Computed values

gaseous PH(NEtMe)2⁺, doublet, cation of: bis(ethylmethylamino)phosphine
functional: ωB97X-D3(BJ)
lowest Hirshfeld spin population on one ethylmethylamido ligand: 0.09
highest Hirshfeld spin population on one ethylmethylamido ligand: 0.45